Calculated properties

formula & space group & theory & remark & result \\
\hline
Au5Zn2 & No. 15 & r2SCAN meta-GGA & - & elastic constant (C44) 14.7 GPa; elastic constant (C55) 43.1 GPa; elastic constant (C66) 16.0 GPa; elastic constant (C15) -6.6 GPa; elastic constant (C25) -6.0 GPa; elastic constant (C35) -8.2 GPa \\
B4Ir2Rh3Y2 & No. 69 & r2SCAN meta-GGA & - & elastic constant (C44) 84.1 GPa; elastic constant (C55) 98.3 GPa; elastic constant (C66) 95.2 GPa \\
EuHO12P4 & No. 2 & r2SCAN meta-GGA & - & elastic constant (C24) -2.9 GPa; elastic constant (C25) -7.0 GPa; elastic constant (C26) 5.2 GPa; elastic constant (C34) -7.2 GPa; elastic constant (C35) -10.2 GPa; elastic constant (C36) -1.0 GPa \\
Ag2S3SeY2 & No. 8 & r2SCAN meta-GGA & - & elastic constant (C44) 30.4 GPa; elastic constant (C55) 32.3 GPa; elastic constant (C66) 25.7 GPa; elastic constant (C15) -1.1 GPa; elastic constant (C25) -1.4 GPa; elastic constant (C35) -1.1 GPa \\
EuPS3 & No. 14 & r2SCAN meta-GGA & - & elastic constant (C46) -2.0 GPa \\
Bi2CoO6Zn & No. 146 & r2SCAN+U & - & elastic constant (C11) 241 GPa; elastic constant (C12) 129 GPa; elastic constant (C13) 67.1 GPa; elastic constant (C33) 149 GPa; elastic constant (C44) 46.0 GPa; elastic constant (C14) 9.0 GPa \\
Rh4ZnGa3 & R-3m & r2SCAN meta-GGA & - & elastic constant (C11) 340 GPa; elastic constant (C12) 150 GPa; elastic constant (C13) 144 GPa; elastic constant (C33) 344 GPa; elastic constant (C44) 91.7 GPa; elastic constant (C14) -5.4 GPa \\
AuMn & No. 123 & r2SCAN meta-GGA & - & elastic constant (C11) 141 GPa; elastic constant (C12) 120 GPa; elastic constant (C13) 109 GPa; elastic constant (C33) 144 GPa; elastic constant (C44) 70.3 GPa; elastic constant (C66) 83.5 GPa \\
Al3Co2Ir & No. 123 & r2SCAN meta-GGA & - & elastic constant (C11) 346 GPa; elastic constant (C12) 132 GPa; elastic constant (C13) 126 GPa; elastic constant (C33) 383 GPa; elastic constant (C44) 148 GPa; elastic constant (C66) 153 GPa \\
BaMnP2O7 & P-1 & r2SCAN+U & - & elastic constant (C24) 6.2 GPa; elastic constant (C25) 12.6 GPa; elastic constant (C26) 0.7 GPa; elastic constant (C34) 5.2 GPa; elastic constant (C35) -10.2 GPa; elastic constant (C36) 5.4 GPa \\
CuNi3Sb4Sr2 & No. 115 & r2SCAN meta-GGA & - & elastic constant (C11) 121 GPa; elastic constant (C12) 58.2 GPa; elastic constant (C13) 59.9 GPa; elastic constant (C33) 126 GPa; elastic constant (C44) 29.5 GPa; elastic constant (C66) 35.4 GPa \\
C4H9B5La2O15 & Cc & r2SCAN+rVV10 & - & elastic constant (C46) 4.2 GPa \\
BaMnTe3Zn & No. 63 & r2SCAN+rVV10 & - & elastic constant (C44) 9.1 GPa; elastic constant (C55) 22.3 GPa; elastic constant (C66) 25.5 GPa \\
HoFe2Ge2 & I4/mmm & r2SCAN meta-GGA & - & elastic constant (C11) 173 GPa; elastic constant (C12) 98.7 GPa; elastic constant (C13) 74.9 GPa; elastic constant (C33) 199 GPa; elastic constant (C44) 57.0 GPa; elastic constant (C66) 85.4 GPa \\
V4Rh3Pt2 & C2/m & r2SCAN meta-GGA & - & elastic constant (C44) 159 GPa; elastic constant (C55) 99.4 GPa; elastic constant (C66) 147 GPa; elastic constant (C15) 21.1 GPa; elastic constant (C25) -3.6 GPa; elastic constant (C35) -39.2 GPa \\
Cr2O11P3 & No. 15 & r2SCAN+U & - & elastic constant (C11) 142 GPa; elastic constant (C12) 61.9 GPa; elastic constant (C13) 39.8 GPa; elastic constant (C22) 192 GPa; elastic constant (C23) 77.3 GPa; elastic constant (C33) 149 GPa \\
Cu7Mg6 & No. 166 & r2SCAN meta-GGA & - & elastic constant (C11) 144 GPa; elastic constant (C12) 75.5 GPa; elastic constant (C13) 43.8 GPa; elastic constant (C33) 147 GPa; elastic constant (C44) 23.2 GPa; elastic constant (C14) 1.7 GPa \\
AuLa6Zn5 & No. 71 & r2SCAN meta-GGA & - & elastic constant (C44) 30.7 GPa; elastic constant (C55) 17.5 GPa; elastic constant (C66) 34.1 GPa \\
C3OS3Y8 & No. 166 & r2SCAN meta-GGA & - & elastic constant (C11) 207 GPa; elastic constant (C12) 57.2 GPa; elastic constant (C13) 59.9 GPa; elastic constant (C33) 182 GPa; elastic constant (C44) 82.3 GPa; elastic constant (C14) -17.5 GPa \\
AlZn3 & No. 12 & r2SCAN meta-GGA & - & elastic constant (C11) 121 GPa; elastic constant (C12) 90.5 GPa; elastic constant (C13) 72.9 GPa; elastic constant (C22) 94.3 GPa; elastic constant (C23) 59.6 GPa; elastic constant (C33) 132 GPa \\
La5N5Y & No. 12 & r2SCAN meta-GGA & - & elastic constant (C11) 196 GPa; elastic constant (C12) 64.0 GPa; elastic constant (C13) 61.0 GPa; elastic constant (C22) 192 GPa; elastic constant (C23) 60.0 GPa; elastic constant (C33) 188 GPa \\
ClO3SrV & No. 62 & r2SCAN meta-GGA & - & elastic constant (C44) 26.1 GPa; elastic constant (C55) 25.3 GPa; elastic constant (C66) 13.1 GPa \\
FMgMn5O9 & No. 1 & r2SCAN+U & - & elastic constant (C44) 34.0 GPa; elastic constant (C55) 89.5 GPa; elastic constant (C66) 34.7 GPa; elastic constant (C14) 12.8 GPa; elastic constant (C15) 7.3 GPa; elastic constant (C16) 0.1 GPa \\
Ca3MgPt3 & Cmcm & r2SCAN meta-GGA & - & elastic constant (C11) 112 GPa; elastic constant (C12) 53.6 GPa; elastic constant (C13) 52.8 GPa; elastic constant (C22) 98.4 GPa; elastic constant (C23) 56.2 GPa; elastic constant (C33) 110 GPa \\
FeNb2RuSb2 & No. 6 & r2SCAN meta-GGA & - & elastic constant (C44) 87.2 GPa; elastic constant (C55) 86.7 GPa; elastic constant (C66) 76.4 GPa; elastic constant (C15) 10.6 GPa; elastic constant (C25) -9.0 GPa; elastic constant (C35) 0.5 GPa \\
C6H8CdClO3P & C2/c & r2SCAN+rVV10 & - & elastic constant (C11) 42.3 GPa; elastic constant (C12) 16.0 GPa; elastic constant (C13) 17.0 GPa; elastic constant (C22) 48.1 GPa; elastic constant (C23) 18.3 GPa; elastic constant (C33) 34.0 GPa \\
Rh2Sr4Zn3 & No. 12 & r2SCAN meta-GGA & - & elastic constant (C44) 15.2 GPa; elastic constant (C55) 20.1 GPa; elastic constant (C66) 21.6 GPa; elastic constant (C15) -2.1 GPa; elastic constant (C25) -5.4 GPa; elastic constant (C35) 6.3 GPa \\
Ag5TeO6 & C2/m & r2SCAN meta-GGA & elastically unstable & elastic constant (C46) 19.3 GPa \\
Y3SiSe2 & Immm & r2SCAN meta-GGA & - & elastic constant (C11) 138 GPa; elastic constant (C12) 23.0 GPa; elastic constant (C13) 62.2 GPa; elastic constant (C22) 197 GPa; elastic constant (C23) 24.9 GPa; elastic constant (C33) 133 GPa \\
CoGa2O4 & No. 74 & r2SCAN+U & - & elastic constant (C44) 108 GPa; elastic constant (C55) 103 GPa; elastic constant (C66) 61.6 GPa \\
C8H16N2O3 & No. 2 & r2SCAN+rVV10 & - & elastic constant (C44) 6.0 GPa; elastic constant (C55) 8.7 GPa; elastic constant (C66) 6.6 GPa; elastic constant (C14) 1.3 GPa; elastic constant (C15) -5.5 GPa; elastic constant (C16) -2.7 GPa \\
Ni2Sc2Zn & No. 15 & r2SCAN meta-GGA & - & elastic constant (C11) 167 GPa; elastic constant (C12) 88.5 GPa; elastic constant (C13) 83.7 GPa; elastic constant (C22) 152 GPa; elastic constant (C23) 89.0 GPa; elastic constant (C33) 157 GPa \\